| compound | space group | system | method | result |
|---|---|---|---|---|
| KAgF5 | C2/m, no. 12 | (1 0 0) surface plane, 4.2 Å film | DFT (PBEsol) | vacuum work function 8.53 eV |
| wolframite-type InVO4 | P2/c | (001) surface, 7.4 Å film | DFT (PBEsol) | ionization potential (IP) 6.44 eV |